Simulation summary

We ran r2SCAN+rVV10 on bare tetragonal SrTiO3(001), TiO2-ended, after 5.0 O per nm² were each replaced by 2 Cl (cell area 1.21 nm²) (remark: a rebuilt layer, which a real surface needn't reach) and found that its mean Bader charge before the modification, lifted surface Ti bonded to 3 Cl of the added atoms is 2.29 e, its mean q_Bader(Ti) after modification, lifted surface Ti bonded to 3 added Cl atoms is 2.21 e, its average pre-modification Ti–O bond distance over the unbroken backbonds of lifted surface Ti coordinated to 3 added Cl is 1.944 Å and its average post-modification Ti–O bond distance over the unbroken backbonds of lifted surface Ti coordinated to 3 added Cl is 1.807 Å.